Simulation summary

With r2SCAN meta-GGA, we obtain for an In dangling bond (backed by two As and one O) with added OH near the interface of Al2O3 on In-terminated InAs(001) (0.5 Å deep in InAs, measured from interface 2, its cation-terminated (001) bottom face adjoining Al₂O₃) (remark: one site in one model; the passivant also bonds to other atoms; this method missed its lab check) a relaxed O-H bond length, charge 0 of 0.990 Å, a harmonic O-H bond-stretching frequency, q = 0 of 3228 cm⁻¹, an anharmonic oxygen-hydrogen stretching wavenumber, charge 0 of 2879 cm⁻¹, a harmonic O-D stretching-mode wavenumber in the 0 charge state of 2350 cm⁻¹ and an O-D stretch frequency including anharmonicity, defect charge 0 of 2169 cm⁻¹.
With r2SCAN meta-GGA, we obtain for V_Si + 2 H near the SiO₂/Si₀.₇₅Ge₀.₂₅(001) interface, Si₀.₇₅Ge₀.₂₅ strained to the Si lattice (Si₀.₇₅Ge₀.₂₅ side of interface 1, d = 0.9 Å) (remark: one site in one model; this method missed its lab check) a relaxed O-H bond length, charge 0 of 0.969 Å, a harmonic O-H bond-stretching frequency, q = 0 of 3606 cm⁻¹, an anharmonic oxygen-hydrogen stretching wavenumber, charge 0 of 3354 cm⁻¹, a harmonic O-D stretching-mode wavenumber in the 0 charge state of 2625 cm⁻¹ and an O-D stretch frequency including anharmonicity, defect charge 0 of 2492 cm⁻¹.